compound, symmetry, system, functional, remark, result
In2Al2SbAsP2, Pmm2, 1 + 1 superlattice, DFT (PBE), doubtful, hole conductivity effective mass (directional harmonic mean) 0.376 mₑ
InGaAsBi, Pmm2, -, DFT (PBEsol), -, formation enthalpy -0.05 eV per atom
half-Heusler TiNiSi, -, -, PET-OMat-S (machine-learned potential), -, isotropic shear modulus μ (Hill approximation) 90.04 GPa; Hill Young's modulus EH 222.2 GPa; C11 256.4 GPa; C12 80.35 GPa; C44 91.41 GPa; Hill-averaged Poisson ratio 0.234
Bi₂Te₃, -, "isolated sheet, double layer, interlayer rotation 180°, Te–Te eclipsed across the interface", r2SCAN+D3(BJ), -, calculated Eg^dir 1.224 eV
HfZrCN, P3m1, 3 + 3 superlattice, DFT (PBE), -, formation enthalpy -1.22 eV per atom
monoclinic ZrSiN₂O, Cc, -, DFT (PBE), -, cell length a 10.16 Å; unit-cell parameter b 5.719 Å; c-axis lattice parameter 5.390 Å; ρ 3.465 g/cm³; average nearest-neighbor distance 1.744 Å; angle β between the conventional lattice vectors a and c 91.43 °
α-Zr, -, -, DFT (PBE), -, out-of-plane (c-axis) ρλ product 10.39 10⁻¹⁶ Ω m²
MoS₂, -, "isolated sheet, untwisted bilayer, S facing a hollow of the other layer", hybrid DFT (HSE06), doubtful, electron affinity χ 4.01 eV